First-principles data

At the r2SCAN+rVV10//rev-vdW-DF2 level, an atomic I overlayer on the Al-terminated γ-TiAl(110) surface (slab area 1.37 × 10⁻¹⁴ cm² per cell) (remark: not checked against measurements; the slab's lower magnetic state isn't used) shows an adlayer formation energy per adsorbate at 0.7/nm², with gas-phase I2 as the reference state of -1.56 eV, an adlayer formation energy per adsorbate at 2.2/nm², with gas-phase I2 as the reference state of -1.57 eV and an adlayer formation energy per adsorbate at 3.7/nm², with gas-phase I2 as the reference state of -1.58 eV.
According to r2SCAN+rVV10//rev-vdW-DF2, CH adlayer on the Co/Si-terminated CoSi(100) surface (slab area 1.17 × 10⁻¹⁴ cm² per cell) (remark: not checked against measurements; the slab's lower magnetic state isn't used) has an adsorbate formation energy averaged over the layer, 0.9 nm⁻², with chemical potentials set by CH4(g) and H2(g) of 1.24 eV, an adsorbate formation energy averaged over the layer, 5.1 nm⁻², with chemical potentials set by CH4(g) and H2(g) of 1.31 eV, an adsorbate formation energy averaged over the layer, 6.8 nm⁻², with chemical potentials set by CH4(g) and H2(g) of 1.62 eV and an adsorbate formation energy averaged over the layer, 10.2 nm⁻², with chemical potentials set by CH4(g) and H2(g) of 1.93 eV.
At the RPBE//rev-vdW-DF2 level, an adlayer of atomic P on Al/Ir-terminated IrAl(110) (1.02 nm² cell) (remark: not checked against measurements) shows an adsorbate formation energy averaged over the layer, 13.7 nm⁻², with chemical potentials set by PH3(g) and H2(g) of -0.30 eV and an adsorbate formation energy averaged over the layer, 15.6 nm⁻², with chemical potentials set by PH3(g) and H2(g) of -0.20 eV.
At the RPBE//rev-vdW-DF2 level, an adlayer of atomic F on Si-terminated C49-TiSi2(021) (axes a < c < b) (1.36 nm² cell) (remark: not checked against measurements; the surface itself rearranges; at best metastable in rev-vdW-DF2; may be far too high, as forms that rebuild the surface were set aside) shows an adlayer formation energy per adsorbate at 22.1/nm², with gas-phase F2 as the reference state of -3.39 eV.
At the RPBE//rev-vdW-DF2 level, CHC adlayer on the Si-terminated MoSi2(112) surface (tetragonal phase) (slab area 1.24 × 10⁻¹⁴ cm² per cell) (remark: not checked against measurements; the surface itself rearranges) shows an adsorbate formation energy averaged over the layer, 9.7 nm⁻², with chemical potentials set by CH4(g) and H2(g) of 4.03 eV and an adsorbate formation energy averaged over the layer, 12.1 nm⁻², with chemical potentials set by CH4(g) and H2(g) of 4.28 eV.
According to RPBE//rev-vdW-DF2, CH-covered Mo(321) (slab area 1.11 × 10⁻¹⁴ cm² per cell) has an adsorbate formation energy averaged over the layer, 0.9 nm⁻², with chemical potentials set by CH4(g) and H2(g) of 0.86 eV, an adsorbate formation energy averaged over the layer, 3.6 nm⁻², with chemical potentials set by CH4(g) and H2(g) of 0.78 eV, an adsorbate formation energy averaged over the layer, 5.4 nm⁻², with chemical potentials set by CH4(g) and H2(g) of 0.75 eV and an adsorbate formation energy averaged over the layer, 7.2 nm⁻², with chemical potentials set by CH4(g) and H2(g) of 0.83 eV.
At the RPBE//rev-vdW-DF2 level, an adlayer of EtCp on Ni/Si-terminated NiSi(010) (axes b < a < c) (slab area 1.73 × 10⁻¹⁴ cm² per cell) (remark: not checked against measurements) shows an adsorbate formation energy averaged over the layer, 0.6 nm⁻², with chemical potentials set by CH4(g) and H2(g) of 7.22 eV, an adsorbate formation energy averaged over the layer, 1.2 nm⁻², with chemical potentials set by CH4(g) and H2(g) of 7.58 eV, an adsorbate formation energy averaged over the layer, 1.7 nm⁻², with chemical potentials set by CH4(g) and H2(g) of 7.77 eV, an adsorbate formation energy averaged over the layer, 2.3 nm⁻², with chemical potentials set by CH4(g) and H2(g) of 8.01 eV, an adsorbate formation energy averaged over the layer, 2.9 nm⁻², with chemical potentials set by CH4(g) and H2(g) of 8.28 eV and an adsorbate formation energy averaged over the layer, 3.5 nm⁻², with chemical potentials set by CH4(g) and H2(g) of 8.50 eV.
At the RPBE//rev-vdW-DF2 level, atomic C adsorbed on Ru/Si-terminated RuSi(110) (CsCl structure) (slab area 0.97 × 10⁻¹⁴ cm² per cell) (remark: not checked against measurements; the surface itself rearranges; at best metastable in rev-vdW-DF2) shows an adsorbate formation energy averaged over the layer, 14.4 nm⁻², with chemical potentials set by CH4(g) and H2(g) of 3.17 eV.
According to r2SCAN+rVV10//rev-vdW-DF2, CH adlayer on the Al/Sc-terminated Al3Sc(111) surface (slab area 1.16 × 10⁻¹⁴ cm² per cell) (remark: not checked against measurements; lies above a mixture of thinner and denser layers in rev-vdW-DF2; may be too high, as it was run without spin) has an adsorbate formation energy averaged over the layer, 5.2 nm⁻², with chemical potentials set by CH4(g) and H2(g) of 1.25 eV.
At the RPBE//rev-vdW-DF2 level, N-covered Ni(111) surface (atomic N adlayer) (slab area 0.85 × 10⁻¹⁴ cm² per cell) (remark: not checked against measurements; the surface itself rearranges; at best metastable in rev-vdW-DF2) shows an adlayer formation energy per adsorbate at 14.2/nm², with gas-phase N2 as the reference state of 0.89 eV.
At the r2SCAN+rVV10//rev-vdW-DF2 level, P-covered Co(0001) surface (atomic P adlayer) (slab area 0.85 × 10⁻¹⁴ cm² per cell) (remark: not checked against measurements; its magnetic state may differ from rev-vdW-DF2's) shows an adsorbate formation energy averaged over the layer, 16.5 nm⁻², with chemical potentials set by PH3(g) and H2(g) of -0.81 eV and an adsorbate formation energy averaged over the layer, 18.8 nm⁻², with chemical potentials set by PH3(g) and H2(g) of -0.72 eV.
According to r2SCAN+rVV10//rev-vdW-DF2, an adlayer of WCp on Si-terminated tetragonal WSi2(112) (slab area 1.66 × 10⁻¹⁴ cm² per cell) (remark: not checked against measurements) has an adsorbate formation energy averaged over the layer, 0.6 nm⁻², with chemical potentials set by W(s), CH4(g) and H2(g) of 4.31 eV, an adsorbate formation energy averaged over the layer, 1.2 nm⁻², with chemical potentials set by W(s), CH4(g) and H2(g) of 4.34 eV, an adsorbate formation energy averaged over the layer, 1.8 nm⁻², with chemical potentials set by W(s), CH4(g) and H2(g) of 4.33 eV, an adsorbate formation energy averaged over the layer, 2.4 nm⁻², with chemical potentials set by W(s), CH4(g) and H2(g) of 4.37 eV, an adsorbate formation energy averaged over the layer, 3.0 nm⁻², with chemical potentials set by W(s), CH4(g) and H2(g) of 4.63 eV and an adsorbate formation energy averaged over the layer, 3.6 nm⁻², with chemical potentials set by W(s), CH4(g) and H2(g) of 4.88 eV.
According to RPBE//rev-vdW-DF2, an adlayer of NH2 on Si-terminated MnP-type RhSi(011) (axes b < a < c) (1.58 nm² cell) (remark: not checked against measurements) has an adsorbate formation energy averaged over the layer, 0.6 nm⁻², with chemical potentials set by NH3(g) and H2(g) of -0.57 eV, an adsorbate formation energy averaged over the layer, 2.5 nm⁻², with chemical potentials set by NH3(g) and H2(g) of -0.46 eV and an adsorbate formation energy averaged over the layer, 5.1 nm⁻², with chemical potentials set by NH3(g) and H2(g) of -0.45 eV.
According to RPBE//rev-vdW-DF2, OH-covered Al-terminated θ-CuAl2(001) (slab area 1.46 × 10⁻¹⁴ cm² per cell) (remark: not checked against measurements) has an adsorbate formation energy averaged over the layer, 0.7 nm⁻², with chemical potentials set by H2O(g) and H2(g) of -1.12 eV.
At the optB88-vdW//rev-vdW-DF2 level, an adlayer of iPr-amd on Si-terminated NiSi2(111) (1.54 nm² cell, iPr-amd: N,N'-diisopropylacetamidinate) (remark: not checked against measurements) shows an adlayer energy of formation normalized per adsorbate, 0.7 adsorbates per nm², reference gases CH4, NH3 and H2 of 5.15 eV, an adlayer energy of formation normalized per adsorbate, 1.3 adsorbates per nm², reference gases CH4, NH3 and H2 of 5.11 eV, an adlayer energy of formation normalized per adsorbate, 2.0 adsorbates per nm², reference gases CH4, NH3 and H2 of 5.45 eV and an adlayer energy of formation normalized per adsorbate, 2.6 adsorbates per nm², reference gases CH4, NH3 and H2 of 5.70 eV.
At the optB88-vdW//rev-vdW-DF2 level, Al(CH3)-covered Ir(111) (slab area 1.03 × 10⁻¹⁴ cm² per cell) (remark: not checked against measurements) shows an adsorbate formation energy averaged over the layer, 1.0 nm⁻², with chemical potentials set by Al(s), CH4(g) and H2(g) of -1.73 eV, an adsorbate formation energy averaged over the layer, 2.9 nm⁻², with chemical potentials set by Al(s), CH4(g) and H2(g) of -1.76 eV, an adsorbate formation energy averaged over the layer, 3.9 nm⁻², with chemical potentials set by Al(s), CH4(g) and H2(g) of -1.78 eV, an adsorbate formation energy averaged over the layer, 5.8 nm⁻², with chemical potentials set by Al(s), CH4(g) and H2(g) of -1.76 eV, an adsorbate formation energy averaged over the layer, 6.8 nm⁻², with chemical potentials set by Al(s), CH4(g) and H2(g) of -1.75 eV and an adsorbate formation energy averaged over the layer, 8.7 nm⁻², with chemical potentials set by Al(s), CH4(g) and H2(g) of -1.56 eV.
At the r2SCAN+rVV10//rev-vdW-DF2 level, Cl adatom overlayer on N/Ti-terminated TiN(100) (slab area 1.07 × 10⁻¹⁴ cm² per cell) (remark: not checked against measurements; at best metastable in rev-vdW-DF2; a forced packing, past saturation) shows an adlayer formation energy per adsorbate at 12.1/nm², with gas-phase Cl2 as the reference state of -1.76 eV.
At the rev-vdW-DF2 level, adsorbed F atoms on the Si-terminated PtSi(011) facet (b < a < c setting) (slab area 1.58 × 10⁻¹⁴ cm² per cell) (remark: not checked against measurements; the surface itself rearranges; at best metastable in rev-vdW-DF2; may be far too high, as forms that rebuild the surface were set aside) shows an adlayer formation energy per adsorbate at 11.4/nm², with gas-phase F2 as the reference state of -3.66 eV.
According to r2SCAN+rVV10//rev-vdW-DF2, an adlayer of atomic N on Si-terminated ZrSi2(021) (axes c < a < b) (0.92 nm² cell) (remark: not checked against measurements; the surface itself rearranges; at best metastable in rev-vdW-DF2; lies above a mixture of thinner and denser layers in rev-vdW-DF2) has an adlayer formation energy per adsorbate at 15.3/nm², with gas-phase N2 as the reference state of -1.11 eV.
According to r2SCAN+rVV10//rev-vdW-DF2, Ta adlayer on the Si-terminated TaSi2(10-12) surface (slab area 1.53 × 10⁻¹⁴ cm² per cell) (remark: not checked against measurements; the surface itself rearranges; lies above a mixture of thinner and denser layers in rev-vdW-DF2; may be far too high, as forms that rebuild the surface were set aside) has an average formation energy per adsorbate at a coverage of 5.9 nm⁻², relative to bulk Ta of 0.39 eV, an average formation energy per adsorbate at a coverage of 9.8 nm⁻², relative to bulk Ta of 0.59 eV and an average formation energy per adsorbate at a coverage of 15.7 nm⁻², relative to bulk Ta of 0.38 eV.
At the optB88-vdW//rev-vdW-DF2 level, HCOO-covered Cu(111) (slab area 0.9 × 10⁻¹⁴ cm² per cell) shows an adlayer energy of formation normalized per adsorbate, 7.8 adsorbates per nm², reference gases H2O, CH4 and H2 of 1.33 eV, an adlayer energy of formation normalized per adsorbate, 8.9 adsorbates per nm², reference gases H2O, CH4 and H2 of 1.55 eV and an adlayer energy of formation normalized per adsorbate, 10.0 adsorbates per nm², reference gases H2O, CH4 and H2 of 1.76 eV.
According to RPBE//rev-vdW-DF2, an adlayer of acac on Ni-terminated δ-Ni2Si(100) (axes b < a < c) (1.05 nm² cell, acac: acetylacetonate) (remark: not checked against measurements; a forced packing, past saturation) has an adlayer energy of formation normalized per adsorbate, 4.8 adsorbates per nm², reference gases CH4, H2O and H2 of 7.61 eV.
According to optB88-vdW//rev-vdW-DF2, an adlayer of BH on Ru(0001) (1.02 nm² cell) has an adsorbate formation energy averaged over the layer, 21.6 nm⁻², with chemical potentials set by BH3(g) and H2(g) of -1.35 eV and an adsorbate formation energy averaged over the layer, 23.6 nm⁻², with chemical potentials set by BH3(g) and H2(g) of -1.26 eV.
According to optB88-vdW//rev-vdW-DF2, CH adlayer on Si-terminated Mo5Si3(110) (slab area 1.01 × 10⁻¹⁴ cm² per cell) (remark: not checked against measurements; at best metastable in rev-vdW-DF2) has an adsorbate formation energy averaged over the layer, 9.9 nm⁻², with chemical potentials set by CH4(g) and H2(g) of 1.38 eV and an adsorbate formation energy averaged over the layer, 11.9 nm⁻², with chemical potentials set by CH4(g) and H2(g) of 1.60 eV.
According to rev-vdW-DF2, an adlayer of atomic Si on Si-terminated HfSi(210) (axes b < c < a) (slab area 1.07 × 10⁻¹⁴ cm² per cell) (remark: not checked against measurements) has an adsorbate formation energy averaged over the layer, 0.9 nm⁻², with chemical potentials set by SiH4(g) and H2(g) of -0.09 eV, an adsorbate formation energy averaged over the layer, 15.0 nm⁻², with chemical potentials set by SiH4(g) and H2(g) of -0.31 eV, an adsorbate formation energy averaged over the layer, 16.8 nm⁻², with chemical potentials set by SiH4(g) and H2(g) of -0.18 eV and an adsorbate formation energy averaged over the layer, 18.7 nm⁻², with chemical potentials set by SiH4(g) and H2(g) of -0.06 eV.
At the RPBE//rev-vdW-DF2 level, NH2-covered Rh(211) (slab area 1.07 × 10⁻¹⁴ cm² per cell) (remark: the surface itself rearranges; lies above a mixture of thinner and denser layers in rev-vdW-DF2) shows an adsorbate formation energy averaged over the layer, 13.1 nm⁻², with chemical potentials set by NH3(g) and H2(g) of 0.66 eV.
At the r2SCAN+rVV10//rev-vdW-DF2 level, NH2 adlayer on the Al/Rh-terminated RhAl(110) surface (slab area 1.01 × 10⁻¹⁴ cm² per cell) (remark: not checked against measurements; the surface itself rearranges) shows an adsorbate formation energy averaged over the layer, 11.9 nm⁻², with chemical potentials set by NH3(g) and H2(g) of -0.06 eV and an adsorbate formation energy averaged over the layer, 13.8 nm⁻², with chemical potentials set by NH3(g) and H2(g) of 0.04 eV.
According to optB88-vdW//rev-vdW-DF2, an adlayer of WCp on W(110) (slab area 1.78 × 10⁻¹⁴ cm² per cell) (remark: not checked against measurements) has an adsorbate formation energy averaged over the layer, 0.6 nm⁻², with chemical potentials set by W(s), CH4(g) and H2(g) of 4.74 eV, an adsorbate formation energy averaged over the layer, 1.7 nm⁻², with chemical potentials set by W(s), CH4(g) and H2(g) of 4.33 eV, an adsorbate formation energy averaged over the layer, 2.2 nm⁻², with chemical potentials set by W(s), CH4(g) and H2(g) of 4.42 eV, an adsorbate formation energy averaged over the layer, 2.8 nm⁻², with chemical potentials set by W(s), CH4(g) and H2(g) of 4.40 eV, an adsorbate formation energy averaged over the layer, 3.4 nm⁻², with chemical potentials set by W(s), CH4(g) and H2(g) of 4.46 eV and an adsorbate formation energy averaged over the layer, 3.9 nm⁻², with chemical potentials set by W(s), CH4(g) and H2(g) of 4.68 eV.
At the r2SCAN+rVV10//rev-vdW-DF2 level, CN adlayer on the Al/Co-terminated CoAl(110) surface (slab area 0.91 × 10⁻¹⁴ cm² per cell) (remark: not checked against measurements; the slab's lower magnetic state isn't used) shows an adlayer energy of formation normalized per adsorbate, 1.1 adsorbates per nm², reference gases CH4, NH3 and H2 of 1.74 eV, an adlayer energy of formation normalized per adsorbate, 2.2 adsorbates per nm², reference gases CH4, NH3 and H2 of 1.70 eV, an adlayer energy of formation normalized per adsorbate, 3.3 adsorbates per nm², reference gases CH4, NH3 and H2 of 1.68 eV, an adlayer energy of formation normalized per adsorbate, 4.4 adsorbates per nm², reference gases CH4, NH3 and H2 of 1.63 eV and an adlayer energy of formation normalized per adsorbate, 5.5 adsorbates per nm², reference gases CH4, NH3 and H2 of 1.83 eV.
At the r2SCAN+rVV10//rev-vdW-DF2 level, an adlayer of atomic Cl on N-terminated ε-TaN(10-11) (1.12 nm² cell) (remark: not checked against measurements; the surface itself rearranges) shows an adlayer formation energy per adsorbate at 10.7/nm², with gas-phase Cl2 as the reference state of -2.36 eV and an adlayer formation energy per adsorbate at 12.5/nm², with gas-phase Cl2 as the reference state of -1.98 eV.
According to RPBE//rev-vdW-DF2, Cl-adatom-covered TiSi(210) (Si-terminated, axes b < c < a) (slab area 0.97 × 10⁻¹⁴ cm² per cell) (remark: not checked against measurements; at best metastable in rev-vdW-DF2) has an adlayer formation energy per adsorbate at 12.3/nm², with gas-phase Cl2 as the reference state of -0.97 eV.
According to rev-vdW-DF2, an adlayer of CN on Hf/N-terminated HfN(100) (1.03 nm² cell) (remark: not checked against measurements; the surface itself rearranges) has an adlayer energy of formation normalized per adsorbate, 7.8 adsorbates per nm², reference gases CH4, NH3 and H2 of 1.91 eV.